## gaseous ZrF4(NHMe2), name: (dimethylamine)tetrafluorozirconium
G0W0@ωB97X-D3(BJ)//ωB97X-D3(BJ) results
remark: not checked against measurements
binding energy of occupied level 19 (counted from the highest, with levels of like energy grouped): 39.7 eV

## ordered Hf0.5Zr0.5O2 (P21, No. 4), zinc substituting for zirconium (Zn(Zr)), ordered alloy
DD-RSH-CAM results
distance from the Zn atom to its nearest neighbour, O (charge 0): 1.95 Å
displacement of the Zn atom from the lattice site (charge 0): 0.33 Å
distance from the Zn atom to its nearest neighbour, O (charge -2): 2.01 Å
displacement of the Zn atom from the lattice site (charge -2): 0.20 Å

## InP (F-43m), In on P's site at the In core of the 30° Shockley partial, Burgers vector 1/6⟨112⟩, line along ⟨110⟩, glide plane (111), core structure: glide set, with its core atoms paired along the line, one defect per 16.7 Å of line
r2SCAN meta-GGA results
remark: this method missed its lab check in Si
binding energy to the dislocation (positive if they attract, Fermi level 0.56 eV above the valence band): 1.19 eV
binding energy to the dislocation (positive if they attract, Fermi level 1.01 eV above the valence band): 0.93 eV

## IrSi (Pnma, No. 62), interstitial vanadium diffusion, lattice parameters b < a < c
PBEsol on r²SCAN geometries results
remark: not checked against measurements
migration barrier (in all three dimensions): 1.63 eV
solution energy at the highest saddle (against bulk V): 3.47 eV

## zinc-blende GaAs (F-43m, No. 216), osmium substituting for gallium (Os(Ga)), charge 0, spin 1/2, about C3v symmetry, nucleus: As with 1 Os at 2.38 Å and 3 Ga at 2.46 to 2.49 Å, 2.38 Å from the atom with the most spin, mean of 3 alike
HSE06 hybrid DFT results
remark: sensitive to the k-mesh
quadrupole coupling eQVzz/h of ⁷⁵As: -23.4 MHz
field-gradient asymmetry η: 0.06
net spin on the atom (in its Voronoi cell): 0.019 electrons
net s spin on the atom (in its PAW sphere): -0.001 electrons
net p spin on the atom (in its PAW sphere): -0.009 electrons
net d spin on the atom (in its PAW sphere): 0.006 electrons

## beta-Si3N4, vacancy on the nitrogen sublattice complexed with aluminum substituting for silicon (V(N)–Al(Si)), N sublattice position coordinated by 3 Si atoms, mean separation 1.73 Å, total spin magnetization 0 μB (charge state +2), 1 μB (charge state +1)
HSE06 hybrid DFT results
remark: one charge is never the lowest (negative U)
mass-weighted displacement ΔQ between the charge states (+2/+1): 4.22 amu^½ Å
largest displacement of an atom between the charge states (+2/+1): 0.48 Å

## wurtzite AlN (P63mc, No. 186), zirconium substituting for aluminum complexed with yttrium substituting for aluminum (Zr(Al)–Y(Al)), lowest formation energy configuration for each q
HSE06 hybrid DFT results
remark: not checked against measurements
lowest principal value of the elastic dipole (positive if it expands the crystal) (charge +1, Fermi level at the valence band top): 25.3 eV
middle principal value of the elastic dipole (positive if it expands the crystal) (charge +1, Fermi level at the valence band top): 28.3 eV
highest principal value of the elastic dipole (positive if it expands the crystal) (charge +1, Fermi level at the valence band top): 28.7 eV

## uncharged 180° domain wall in an SnS-type monolayer of Pb2STe (Pb and S above, Pb and Te below), initial wall position between rows, 10-cell supercell containing two walls
DFT-LDA results
remark: not checked against measurements; the wall may be at a saddle, and functionals differ widely
wall energy (negative if stripes are preferred): 13.71 meV/Å
wall width (from the steepest gradient between rows): 5.8 Å
peak polar displacement between the walls as a share of the uniform layer's: 1.01

## Pt (Fm-3m, No. 225), freestanding 0.68-nm-thick (111)-oriented thin film, slab of 3 atomic layers, ordered F adlayer (7.5 atoms/nm²) on the top surface, 300 K, transport along [10-1]
DFT (PBEsol) results
remark: not checked against measurements
ballistic conductance per width (Fermi level shifted by -0.2 eV): 13.4 G₀/nm
ballistic conductance per width (Fermi level shifted by -0.1 eV): 13.4 G₀/nm
ballistic conductance per width (Fermi level shifted by +0.1 eV): 12.4 G₀/nm
ballistic conductance per width (Fermi level shifted by +0.2 eV): 11.5 G₀/nm

## pristine Cu(100), Si atom (bonded to 4 H, and to 2 Cu of the surface) of intact adsorbed SiH4, surface coverage 0.99 nm⁻²
RPBE ΔSCF on r²SCAN+rVV10 geometries results
remark: its lab check passed, but had no case like this; at best metastable, as a reacted form is lower
core-level Si 2p3/2 binding energy (from the Fermi level, calibrated to one measured line): 100.13 eV

## the aqueous oxidation of the Ge-Ge bond of GeH-Ge at a corner of a ten-atom cage cut from germanium and capped with H, as on a (111) face (a cluster model of germanium) by HO2⁻, 3 further explicit waters, etchant at 1 mol/L, multistep oxidation
LC-ωPBE-D3(BJ)/SMD//B3LYP-D4 results
remark: this method missed its lab check
Gibbs energy of the reactant complex relative to the separated reactants (25 °C): 14.8 kJ/mol
Gibbs energy of the intermediate relative to the separated reactants (with the bond whole, 25 °C): 124.3 kJ/mol
Gibbs energy of the second transition state relative to the separated reactants (Ge-O forms, Ge-Ge breaks, O-O breaks and H transfer, 25 °C): 148.4 kJ/mol
Gibbs energy of the product complex relative to the separated reactants (25 °C): -291.4 kJ/mol

## gaseous FeCpH(CO)2, name: dicarbonyl(cyclopentadienyl)hydridoiron
G0W0@ωB97X-D3(BJ)//ωB97X-D3(BJ) results
remark: not checked against measurements
binding energy of occupied level 13 (counted from the highest, with levels of like energy grouped): 18.1 eV
binding energy of occupied level 14 (counted from the highest, with levels of like energy grouped): 18.4 eV
binding energy of occupied level 15 (counted from the highest, with levels of like energy grouped): 18.5 eV
binding energy of occupied level 16 (counted from the highest, with levels of like energy grouped): 18.8 eV
binding energy of occupied level 17 (counted from the highest, with levels of like energy grouped): 23.1 eV
binding energy of occupied level 18 (counted from the highest, with levels of like energy grouped): 27.6 eV

## CH3OH(a) → CH3(a) + OH(a) on chlorine-precovered molybdenum (110) at 8.9 Cl nm⁻², slab cell with a surface area of 1.12 nm²
harmonic transition-state theory on RPBE//rev-vdW-DF2 results
remark: the layer rearranges into a higher form than its reference, and a lower one may exist
log10 of the backward rate constant in s⁻¹ (300 °C, per site at unit coverages): 2.1
log10 of the reaction probability per collision from the gas (300 °C, if the layer doesn't block it): -24.1

## polar orthorhombic (Pca21) ZrO2 with Nd on 6.25% of the cation sites and compensating vacancies on 1.56% of the O sites, (001) film at 0% biaxial strain, one quasi-random Zr30Nd2O63 cell
r²SCAN+rVV10 results
density: 6.072 g/cm³
effective polar phonon frequency: 294 cm-1

## wurtzite GaN, beryllium interstitial complexed with lithium substituting for gallium (Be(i)–Li(Ga)), spin magnetic moments of 1 and 0 μB in charge states +1 and 0, respectively
HISS results
remark: it has rearranged away from the named sites; the same atoms are lower as another defect
mass-weighted displacement ΔQ between the charge states (+1/0): 2.06 amu^½ Å
largest displacement of an atom between the charge states (+1/0): 0.16 Å

## complex of one nitrogen vacancy and 2 fluorine atoms near the interface of Si2N2O on Si(001), 0.2 angstroms inside the silicon from interface 1
HSE06 hybrid DFT results
remark: one site in one model; includes a wider rearrangement of the stack; not checked against measurements
binding energy (positive if bound) relative to 2 free F atoms (charge 0 before and after): 10.05 eV

## Ni3Si (Pm-3m, No. 221), osmium interstitial (Os(i))
optB86b-vdW on r²SCAN geometries results
remark: not checked against measurements; it pushes an atom of Ni off its site
solution energy (against bulk Os): 4.52 eV

## amorphous Al2O3 sandwiched between W(110) electrodes with 6.2 additional O atoms/nm², Al atom (bonded to 5 O at 1.81 to 1.95 Å; bonded to the added O; 3.0 Å into the amorphous Al2O3 from the electrode's outer plane) at interstitial O (1.3 Å outside the electrode's outer plane) in a stack
LAK ΔSCF on r²SCAN geometries results
remark: atoms' shifts narrowly missed their lab check; one small model of the interface; the stack has a lower, rebuilt form; the frozen core made Al's shifts 12% off in test molecules
core-level Al 2p binding-energy shift (relative to the same atom without the defect): 0.43 eV

## the gas-phase dissociative ionization e⁻ + Hf(OMe)4(thf) → Hf(OMe)4 + THF⁺ + 2 e⁻, thf: tetrahydrofuran
B2GP-PLYP-D3(BJ)//ωB97X-D3(BJ) results
remark: not checked against measurements
thermochemical threshold energy at 0 K: 9.93 eV

## amorphous 1:4:1 indium-gallium-zinc oxide, O atom (bonded to 3 Ga; 3.49 Å from the defect) at interstitial H (charge -1; as a hydroxyl; nearest metals Ga at 2.5 Å, Ga at 2.7 Å, In at 2.7 Å, In at 2.7 Å and Zn at 2.8 Å)
r2SCAN meta-GGA results
remark: such values missed their lab check; a learned potential made the glass; metals trap two of the electrons, and in HSE06 such forms are almost never as stable as charge +1; includes a lasting rearrangement of the glass
quadrupole coupling C_Q of ¹⁷O: 5.90 MHz
field-gradient asymmetry η: 0.39

## GaSe multilayer of 4 layers with stacking sequence AbbA, CaaC, AbbA, BccB, atomic planes listed from the bottom, A/B/C for anions and a/b/c for cations
rev-vdW-DF2 results
remark: not checked against measurements
lattice constant (fixed at the lone layer's): 3.783 Å
electrostatic potential step (vacuum above minus below): -23.7 mV
out-of-plane 2D polarization (positive upward): -0.210 pC/m

## 3C-SiC (F-43m), B on C's site next to a vacancy of C, 3C polytype, charge 0, spin 1/2, about Cs symmetry
HSE06 hybrid DFT results
net spin on all the B atoms: 0.00 electrons
net spin on all the C atoms: 0.31 electrons
net spin on all the Si atoms: 0.69 electrons

## amorphous 3:1:1 indium-gallium-zinc oxide, O atom (bonded to 3 In and 1 Zn; 2.51 Å from the defect) at an O vacancy holding one H (charge -1; as H on metal; the missing O was bonded to 3 In and 1 Zn; nearest metals In at 2.0 Å, Zn at 2.2 Å, In at 2.3 Å, In at 2.3 Å and Ga at 3.0 Å)
r2SCAN meta-GGA results
remark: such values missed their lab check; a learned potential made the glass; it may ionize in a larger cell; metals trap two of the electrons, and in HSE06 such forms are almost never as stable as charge +1; includes a lasting rearrangement of the glass
quadrupole coupling C_Q of ¹⁷O: -2.76 MHz
field-gradient asymmetry η: 0.78

## 3C-GaP, zinc substituting for gallium complexed with magnesium substituting for gallium (Zn(Ga)–Mg(Ga)), charge -1, spin 1/2, about Cs symmetry, nucleus: P with 3 Ga at 2.34 to 2.36 Å and 1 Zn at 2.40 Å, 3.68 Å from the atom with the most spin
r²SCAN on HSE06 geometries results
remark: probably depends on the cell's size; the isotropic part lacks core polarization
isotropic ³¹P hyperfine coupling a: 96.2 MHz
axial ³¹P hyperfine coupling b (A∥ = a + 2b): 46.2 MHz